crystal	case	functional	remark	result
a-InGaZnO4 at a low density of 5.24 g/cm³	O atom (bonded to 2 Ga and 1 Zn; 2.71 Å from the defect) at an O vacancy holding two H (charge +2; as one H on metal and a hydroxyl; the missing O was bonded to 2 Ga and 1 Zn; nearest metals Ga at 1.7 Å, Ga at 1.9 Å, In at 4.0 Å, Ga at 4.0 Å and Zn at 4.2 Å)	HSE06 on r2SCAN geometries	such values missed their lab check; a learned potential made the glass	¹⁷O quadrupole coupling constant (C_Q) 4.76 MHz
amorphous InGaZnO_x (In/Ga/Zn molar ratio 2/1/1)	O atom (bonded to 1 In, 2 Ga and 1 Zn; 3.51 Å from the defect) at interstitial H (charge +1; as a hydroxyl; nearest metals In at 2.6 Å, In at 2.7 Å, In at 2.7 Å, Zn at 2.8 Å and Ga at 3.2 Å)	r²SCAN	such values missed their lab check; a learned potential made the glass; the sign means little, as η is near 1	¹⁷O quadrupole coupling constant (C_Q) 2.58 MHz; asymmetry parameter η of the electric field gradient tensor 0.92
a-Ga-Zn-O (cation ratio Ga:Zn = 1:1)	O atom (bonded to 2 Ga; to 2 Ga and 1 Zn without the defect; 1.69 Å from the defect) at interstitial H (charge -1; as a hydroxyl; nearest metals Zn at 2.3 Å, Ga at 2.3 Å, Ga at 2.5 Å, Ga at 3.2 Å and Zn at 3.3 Å)	HSE06 on r2SCAN geometries	such values missed their lab check; a learned potential made the glass; it may ionize in a larger cell; metals trap two of the electrons, and in HSE06 such forms are almost never as stable as charge +1; includes a lasting rearrangement of the glass; the sign means little, as η is near 1	¹⁷O quadrupole coupling constant (C_Q) -4.19 MHz
amorphous InGaZnO_x (In/Ga/Zn molar ratio 1/4/1)	O atom (neighbours Ga at 1.85 Å (which has 5 O), Ga at 1.93 Å (6 O), In at 2.31 Å (5 O); 2.59 Å from the defect) at interstitial H (charge -1; as H on metal; nearest metals In at 1.9 Å, In at 2.0 Å, Zn at 2.8 Å, In at 2.9 Å and Ga at 3.2 Å)	LAK on r2SCAN geometries	such values missed their lab check; a learned potential made the glass; usually not the lowest form at this charge	¹⁷O quadrupole coupling constant (C_Q) -4.52 MHz; asymmetry parameter η of the electric field gradient tensor 0.67
a-In-Ga-O (cation ratio In:Ga = 2:1)	O atom (bonded to 1 In and 2 Ga; to 2 In and 2 Ga without the defect; 3.50 Å from the defect) at interstitial H (charge +1; as a hydroxyl; nearest metals Ga at 2.4 Å, In at 2.4 Å, Ga at 2.6 Å, Ga at 2.6 Å and In at 2.8 Å)	LAK on r2SCAN geometries	such values missed their lab check; a learned potential made the glass; includes a lasting rearrangement of the glass	¹⁷O quadrupole coupling constant (C_Q) -2.98 MHz
amorphous InGaZnO_x (In/Ga/Zn molar ratio 4/1/1)	O atom (bonded to 1 In, 1 Ga and 1 Zn at 1.80 to 2.13 Å), defect-free, melt-quenched sample 1	r2SCAN with semicore states	such values missed their lab check; a learned potential made the glass	¹⁷O quadrupole coupling constant (C_Q) 4.67 MHz
amorphous InGaZnO_x (In/Ga/Zn molar ratio 10/1/1)	O atom (neighbours In at 2.07 Å (which has 5 O), In at 2.12 Å (5 O), In at 2.16 Å (5 O); 2.6 Å from the defect) at an O vacancy (charge +2; the missing O was bonded to 3 In and 1 Zn; nearest metals Zn at 2.3 Å, In at 2.3 Å, In at 2.4 Å, In at 2.7 Å and Zn at 3.1 Å)	LAK on r2SCAN geometries	such values missed their lab check; a learned potential made the glass	¹⁷O quadrupole coupling constant (C_Q) 4.40 MHz; asymmetry parameter η of the electric field gradient tensor 0.28
a-In-Zn-O (cation ratio In:Zn = 1:3)	O atom (bonded to 4 Zn; 3.10 Å from the defect) at an O vacancy holding one H (charge +1; as H on metal; the missing O was bonded to 1 In and 3 Zn; nearest metals Zn at 1.9 Å, Zn at 1.9 Å, Zn at 2.5 Å, In at 2.7 Å and In at 3.3 Å)	r²SCAN	such values missed their lab check; a learned potential made the glass; the structure isn't a minimum in HSE06	¹⁷O quadrupole coupling constant (C_Q) 1.43 MHz; asymmetry parameter η of the electric field gradient tensor 0.52
a-In-Ga-O (cation ratio In:Ga = 1:1)	O atom (bonded to 3 In and 1 Ga at 1.88 to 2.36 Å), defect-free, melt-quenched sample 3	HSE06 on r2SCAN geometries	such values missed their lab check; a learned potential made the glass	¹⁷O quadrupole coupling constant (C_Q) -2.26 MHz
amorphous In-Ga-Zn oxide (In:Ga:Zn = 1:1:2)	O atom (bonded to 1 Ga and 3 Zn at 1.87 to 2.09 Å), defect-free, quenched sample 5	LAK on r2SCAN geometries	such values missed their lab check; a learned potential made the glass	¹⁷O quadrupole coupling constant (C_Q) 2.40 MHz
amorphous In-Zn oxide (In:Zn = 5:1)	O atom (of a hydroxyl; neighbours Zn at 2.03 Å (which has 5 O), In at 2.15 Å (5 O), In at 2.30 Å (6 O); H at 0.966 Å; 0.97 Å from the defect) at an O vacancy holding two H (charge +2; as one H on metal and a hydroxyl; the missing O was bonded to 4 In and 1 Zn; nearest metals Zn at 2.0 Å, In at 2.3 Å, In at 2.6 Å, In at 2.7 Å and In at 2.8 Å)	HSE06 on r2SCAN geometries	such values missed their lab check; a learned potential made the glass	¹⁷O quadrupole coupling constant (C_Q) -6.14 MHz; asymmetry parameter η of the electric field gradient tensor 0.42
amorphous In-Ga-Zn oxide (In:Ga:Zn = 1:1:4)	O atom (bonded to 4 Zn; to 1 In and 3 Zn without the defect; 2.30 Å from the defect) at interstitial H (charge -1; as a hydroxyl; nearest metals Zn at 2.5 Å, Zn at 2.6 Å, In at 2.7 Å, In at 2.8 Å and Zn at 2.9 Å)	HSE06 on r2SCAN geometries	such values missed their lab check; a learned potential made the glass; it may ionize in a larger cell; metals trap two of the electrons, and in HSE06 such forms are almost never as stable as charge +1	¹⁷O quadrupole coupling constant (C_Q) 3.49 MHz
amorphous InGaZnO_x (In/Ga/Zn molar ratio 5/1/3)	O atom (bonded to 2 In and 1 Zn; to 3 In and 1 Zn without the defect; 3.50 Å from the defect) at interstitial H (charge -1; as H on metal; nearest metals Zn at 1.7 Å, In at 1.7 Å, Zn at 2.5 Å, In at 3.1 Å and In at 3.3 Å)	HSE06 on r2SCAN geometries	such values missed their lab check; a learned potential made the glass; usually not the lowest form at this charge	¹⁷O quadrupole coupling constant (C_Q) 4.59 MHz
amorphous InGaZnO_x (In/Ga/Zn molar ratio 3/1/2)	O atom (bonded to 1 In, 1 Ga and 1 Zn; 3.26 Å from the defect) at an O vacancy (charge 0; the missing O was bonded to 4 In; nearest metals In at 1.7 Å, In at 2.1 Å, In at 2.2 Å, In at 2.4 Å and Ga at 3.4 Å)	r²SCAN	such values missed their lab check; a learned potential made the glass; includes a lasting rearrangement of the glass; the sign means little, as η is near 1	¹⁷O quadrupole coupling constant (C_Q) -2.60 MHz; asymmetry parameter η of the electric field gradient tensor 0.96
amorphous form of Ga2O3	O atom (bonded to 3 Ga; 2.89 Å from the defect) at interstitial H (charge -1; as a hydroxyl; nearest metals Ga at 2.5 Å, Ga at 2.5 Å, Ga at 2.8 Å, Ga at 3.0 Å and Ga at 3.0 Å)	LAK on r2SCAN geometries	such values missed their lab check; a learned potential made the glass; metals trap two of the electrons, and in HSE06 such forms are almost never as stable as charge +1; includes a lasting rearrangement of the glass; the sign means little, as η is near 1	¹⁷O quadrupole coupling constant (C_Q) 4.79 MHz
amorphous InGaZnO_x (In/Ga/Zn molar ratio 3/2/1)	O atom (bonded to 3 In and 1 Zn; 3.06 Å from the defect) at interstitial H (charge -1; as a hydroxyl; nearest metals Zn at 2.6 Å, Ga at 2.6 Å, In at 2.8 Å, Ga at 2.9 Å and Zn at 3.3 Å)	LAK on r2SCAN geometries	such values missed their lab check; a learned potential made the glass; metals trap two of the electrons, and in HSE06 such forms are almost never as stable as charge +1; includes a lasting rearrangement of the glass	¹⁷O quadrupole coupling constant (C_Q) 1.62 MHz
amorphous InGaZnO_x (In/Ga/Zn molar ratio 2/3/1)	O atom (neighbours Ga at 1.90 Å (which has 5 O), In at 2.16 Å (5 O), In at 2.17 Å (6 O); 3.92 Å from the defect) at an O vacancy (charge 0; the missing O was bonded to 1 In and 2 Ga; nearest metals Ga at 1.4 Å, Ga at 1.7 Å, In at 2.3 Å, Ga at 3.5 Å and Zn at 3.6 Å)	LAK on r2SCAN geometries	such values missed their lab check; a learned potential made the glass; the sign means little, as η is near 1	¹⁷O quadrupole coupling constant (C_Q) -2.84 MHz; asymmetry parameter η of the electric field gradient tensor 0.94
amorphous Ga-Zn oxide (Ga:Zn = 2:1)	O atom (bonded to 3 Ga and 1 Zn; to 2 Ga and 1 Zn without the defect; 3.02 Å from the defect) at an O vacancy holding one H (charge -1; as H on metal; the missing O was bonded to 3 Ga; nearest metals Ga at 1.4 Å, Ga at 1.6 Å, Ga at 2.2 Å, Ga at 3.4 Å and Zn at 3.4 Å)	r²SCAN	such values missed their lab check; a learned potential made the glass; metals trap two of the electrons, and in HSE06 such forms are almost never as stable as charge +1; the sign means little, as η is near 1	¹⁷O quadrupole coupling constant (C_Q) -3.14 MHz; asymmetry parameter η of the electric field gradient tensor 0.95
amorphous InGaZnO_x (In/Ga/Zn molar ratio 2/2/1)	O atom (bonded to 4 In; to 2 In and 1 Zn without the defect; 3.47 Å from the defect) at interstitial H (charge -1; as a hydroxyl; nearest metals In at 2.5 Å, Zn at 2.5 Å, In at 2.9 Å, Zn at 3.0 Å and In at 3.2 Å)	r²SCAN	such values missed their lab check; a learned potential made the glass; metals trap two of the electrons, and in HSE06 such forms are almost never as stable as charge +1; includes a lasting rearrangement of the glass	¹⁷O quadrupole coupling constant (C_Q) -1.41 MHz; asymmetry parameter η of the electric field gradient tensor 0.86
a-Ga-Zn-O (cation ratio Ga:Zn = 1:5)	O atom (bonded to 1 Ga and 2 Zn at 1.84 to 1.95 Å), defect-free, melt-quenched sample 1	HSE06 on r2SCAN geometries	such values missed their lab check; a learned potential made the glass; the sign means little, as η is near 1	¹⁷O quadrupole coupling constant (C_Q) -4.01 MHz
amorphous In-Ga oxide (In:Ga = 1:2)	O atom (bonded to 3 Ga at 1.88 to 1.94 Å), defect-free, quenched sample 1	LAK on r2SCAN geometries	such values missed their lab check; a learned potential made the glass	¹⁷O quadrupole coupling constant (C_Q) 6.09 MHz
amorphous In-Ga-Zn oxide (In:Ga:Zn = 1:3:2)	O atom (bonded to 2 Ga and 1 Zn; 3.15 Å from the defect) at an O vacancy holding one H (charge +1; as H on metal; the missing O was bonded to 1 In, 1 Ga and 1 Zn; nearest metals Zn at 1.8 Å, In at 2.2 Å, Ga at 2.7 Å, Zn at 3.3 Å and Zn at 3.7 Å)	r²SCAN	such values missed their lab check; a learned potential made the glass	¹⁷O quadrupole coupling constant (C_Q) 5.55 MHz; asymmetry parameter η of the electric field gradient tensor 0.53
a-In-Zn-O (cation ratio In:Zn = 2:1)	O atom (bonded to 3 In; 2.95 Å from the defect) at an O vacancy holding one H (charge +1; as H on metal; the missing O was bonded to 3 In; nearest metals In at 2.0 Å, In at 2.1 Å, In at 2.8 Å, In at 3.3 Å and In at 3.7 Å)	HSE06 on r2SCAN geometries	such values missed their lab check; a learned potential made the glass	¹⁷O quadrupole coupling constant (C_Q) -5.93 MHz
a-In-Ga-O (cation ratio In:Ga = 3:1)	O atom (bonded to 4 In; 3.62 Å from the defect) at an O vacancy (charge +2; the missing O was bonded to 3 In and 1 Ga; nearest metals In at 2.2 Å, Ga at 2.3 Å, In at 2.3 Å, In at 2.8 Å and Ga at 3.1 Å)	HSE06 on r2SCAN geometries	such values missed their lab check; a learned potential made the glass; the sign means little, as η is near 1	¹⁷O quadrupole coupling constant (C_Q) -2.26 MHz